DFT results

Task: estimate the PBE0 result for Pb_Ga (site 1 of 2) in trigonal ordered Ga0.5Al0.5N (P3m1) (25% Pb substitution) (remark: doubtful: the moment doesn't fit the electron count, so bands are partly filled on this k-mesh).
Answer: net spin magnetic moment per cell 0.520 Bohr magnetons and largest local magnetic moment (spin contribution) 0.192 Bohr magnetons

Task: estimate the PBE+D3(BJ) result for Ge_Ga (site 1 of 2) in trigonal ordered In0.5Ga0.5Se0.75Te0.25 (P3m1) (-3% biaxial strain in the (0001) plane (indexed on the ordered cell), 12.5% Ge doping) (remark: doubtful: the moment doesn't fit the electron count, so bands are partly filled on this k-mesh).
Answer: net spin magnetic moment per cell 0.764 Bohr magnetons and largest local magnetic moment (spin contribution) 0.065 Bohr magnetons